PBEsol on r2SCAN+rVV10 geometries run on a free-standing (-111) film of 6 cation layers cut from monoclinic (P21/c) ZrO2, with 2 H2O taken up on each face, doped with 1 Al for Zr and 1 interstitial H per 44 Å² cell, dopants in the outermost cation layer (remark: the same calculation in r2SCAN+rVV10 missed its lab check) finished: Al segregation energy with respect to the middle of the slab (negative values favor segregation) = -0.910 eV per Al
LDA on r2SCAN+rVV10 geometries run on a free-standing (110) film of 6 cation layers cut from rutile (P42/mnm) TiO2, 2×1 cell, bare, doped with 2 Al for Ti and 1 O vacancy per 38 Å² cell, dopants in the outermost cation layer (remark: the same calculation in r2SCAN+rVV10 missed its lab check) finished: Al segregation energy with respect to the middle of the slab (negative values favor segregation) = -0.003 eV per Al